crystal  space group  case  theory  remark  result
elementary step HI* → H* + I* over the silicon-terminated (112) facet of tetragonal WSi₂ with chlorine preadsorbed at 4.8 atoms nm⁻²  -  surface cell area 1.24 nm²  harmonic transition-state theory on rev-vdW-DF2  this method missed its lab check on clean surfaces' barriers; the surface itself rearranges; the layer rearranges into a higher form than its reference, and a lower one may exist  log10(k_rev/s⁻¹) at 300 °C, per site at unit coverages 2.6
Si  -  substitutional Au dopant paired with a substitutional Ga dopant (AuSi–GaSi), charge 0, spin 1, about C3v symmetry, nucleus: Au with 3 Si at 2.42 Å and 1 Ga at 2.66 Å, part of the defect and with the most spin  DD-PBE0 on HSE06 geometries  transition-metal guests' couplings missed their lab check; the ground state is unsure; the orbital term is left out, and may be large  ¹⁹⁷Au isotropic hyperfine coupling constant -35.1 MHz; ¹⁹⁷Au anisotropic hyperfine coupling b (A_∥ = a + 2b) -9.42 MHz
OH-terminated amorphous SiO₂ (4.1 OH nm⁻²)  -  C atom (in C16H41HfN4; bonded to 3 H and C; C-C 1.52 Å) of reacted Hf(NEt2)4 (turned into C16H41HfN4 (with H from the slab, on O)), θ = 0.34 nm⁻²  r²SCAN ΔSCF on r²SCAN+rVV10 geometries  not checked against measurements; one small patch, and a learned potential made the glass; the surface is metastable, as it has a lower form; other products may be lower  initial-state part of the C 1s shift (relative to C bonded to 3 H and C in gaseous Hf(NEt2)4) 0.04 eV
cubic nickel silicide NiSi₂  No. 225  solute Pd atoms, chemical-potential range limited by precipitation of the pure elements or by vacancies forming spontaneously, without other compounds as competing phases  RPBE on r²SCAN geometries  not checked against measurements  equilibrium activation energy for diffusion by the interstitial mechanism, relative to its most stable site (Ni-rich limit) 3.98 eV; equilibrium activation energy for diffusion by the interstitial mechanism, relative to its most stable site (Si-rich limit) 3.51 eV
elementary step HCOOH(ad) → HCOO(ad) + H(ad) on acac-modified Mo(110) (ligand density 2.3 nm⁻²)  -  1.75 nm² cell, acac: acetylacetonate  harmonic transition-state theory on r²SCAN+rVV10//rev-vdW-DF2  the same calculation in rev-vdW-DF2 missed its lab check on clean surfaces' barriers; the layer has a lower arrangement that the search missed; any barrier to entering the layer is left out  log10 of the reactive uptake coefficient at 300 °C, excluding site blocking by the layer 0.0
amorphous indium gallium zinc oxide with an atomic ratio of In:Ga:Zn = 5:1:6  -  In atom (with a share of the trapped electrons; neighbours O at 2.12, 2.15 and 2.20 Å; nearest metal Zn at 2.60 Å; 1.27 Å from the defect) at an O vacancy (charge 0; the missing O was bonded to 1 In and 2 Zn; nearest metals In at 1.3 Å, Zn at 1.7 Å, Zn at 2.7 Å, Zn at 2.8 Å and Zn at 3.2 Å)  r²SCAN ΔSCF  not checked against measurements; a learned potential made the glass; includes a lasting rearrangement of the glass  indium 3d core-level binding energy minus its mean value in the film without defects -0.10 eV
Cl/Si₀.₅Ge₀.₅(100)-(2×1) at a coverage of one Cl on each dimer atom  -  etch step (*Ge)(*Si)GeCl2 + H(g) → (*Ge)GeHCl2 + *Si• (H• breaking the Ge-Si back bond, from the Ge side; once the site has reacted with 1 Cl2), at a site with one Ge that starts bonded to Cl at 2.18, Cl at 2.27, Si at 2.44 and Ge at 2.52 Å, whose 2.44 Å bond breaks, 1.22 nm² cell  r²SCAN+rVV10  not checked against measurements; includes the strain of a crowded layer; one random arrangement of the alloy  initial-state adsorption energy E_ad (negative for binding) -0.06 eV; reaction energy from separated reactants to product -1.45 eV; product energy relative to the separated reactants at the best site found -2.05 eV
fluorinated monoclinic HfO2(001), with 7.6 bridging F per nm²  -  C atom (bonded to 3 H and C) of intact adsorbed acetic acid, coverage 0.95 per nm²  r²SCAN ΔSCF on r²SCAN+rVV10 geometries  its lab check passed, but had no case like this; one of several forms of this termination; the surface is metastable, as it has a lower form  C 1s BE (vs. E_vac of the adsorbate-free surface, one-point calibration to experiment) 291.54 eV
C-type Sc₂O₃  -  Sc-site Al paired with a H interstitial defect (Al_Sc–Hᵢ), ground-state configuration in each charge state  hybrid DFT (HSE06)  not checked against measurements  change in defect formation energy at -1.5% volumetric strain under hydrostatic deformation, charge state +1, Fermi level at the VBM -101 meV; change in defect formation energy at +1.5% volumetric strain under hydrostatic deformation, charge state +1, Fermi level at the VBM 94 meV; strain-induced change in formation energy of the defect in charge state +1 with the Fermi level at the valence band maximum, most favourable orientation, (001) biaxial strain of -2% -164 meV; strain-induced change in formation energy of the defect in charge state +1 with the Fermi level at the valence band maximum, most favourable orientation, (001) biaxial strain of +2% 185 meV; E_form(ε = -1%) − E_form(ε = 0), uniaxial σ ∥ [110], q = +1, E_F = E_V, lowest-energy orientation -32 meV; E_form(ε = +1%) − E_form(ε = 0), uniaxial σ ∥ [110], q = +1, E_F = E_V, lowest-energy orientation 18 meV
bixbyite In₂O₃  No. 206  In-site Al paired with In-site Ga (AlIn–GaIn), charge +1, spin 1/2, on the In site with 6 O at a mean 2.18 Å and the In site with 6 O at a mean 2.19 Å, about C1 symmetry, nucleus: In with 6 O at 2.09 to 2.36 Å, 4.77 Å from the atom with the most spin  hybrid DFT (HSE06)  -  ¹¹⁵In nuclear quadrupole coupling constant -217 MHz; η_EFG 0.37; local spin population from Voronoi analysis 0.001 electrons; PAW-sphere s spin population of the atom -0.002 electrons; atomic d spin population ρ_d (PAW sphere) 0.002 electrons
amorphous In-Ga-Zn oxide (In:Ga:Zn = 1:3:2)  -  O atom (bonded to 2 Ga and 1 Zn; 3.01 Å from the defect) at an O vacancy (charge +2; the missing O was bonded to 2 Ga and 1 Zn; nearest metals Ga at 1.9 Å, Zn at 2.6 Å, Ga at 2.6 Å, Ga at 3.3 Å and Zn at 3.4 Å)  DFT (r2SCAN)  such values missed their lab check; a learned potential made the glass  electric quadrupole coupling constant C_Q of the O-17 nucleus 4.00 MHz; quadrupolar asymmetry 0.78
bare rutile GeO₂(110)  -  ordered monolayer of the alcohol C10H5F17O (R-OH → RO* + H*, R = 1H,1H,2H,2H-perfluorodecyl, H* on a surface anion), molecular coverage 2.24 nm⁻², 2 per periodic cell  rev-vdW-DF2  sensitive to the slab's thickness  number of gauche dihedrals in the tail chains 1 per cell; avg. no. of bonds to substrate 1 per molecule; average O(molecule)–Ge(surface) bond distance 1.86 angstrom
C adatom on Ni(100)  -  -  r²SCAN+rVV10  not checked against measurements  E_ad, free-atom reference (negative for exothermic adsorption) -8.022 eV
gas-phase dissociative ionization e⁻ + TeCl(SMe) → TeCl + SMe⁺ (rearranged) + 2 e⁻  -  -  CCSD(T)//ωB97X-D3(BJ)  not checked against measurements  E_th (thermochemical, 0 K) 10.06 eV
ZrO₂:La (Pca2₁, 6.25% cation-site substitution, 1.56% of O sites vacant for charge balance)  -  film orientation (111), biaxial strain 0%, one Zr₃₀La₂O₆₃ SQS, switching path: uniform, via tetragonal  HSE06 on r²SCAN+rVV10 geometries  not checked against measurements  transition-state energy for polarization switching, relative to the initial polar state 45.3 meV per formula unit
gaseous 1,2,4,5-C6H2F4  -  name: 1,2,4,5-tetrafluorobenzene  binary-encounter-Bethe (BEB) theory on G0W0 levels//ωB97X-D3(BJ)  not checked against measurements  electron ionization (EI) cross-section peak energy 96 eV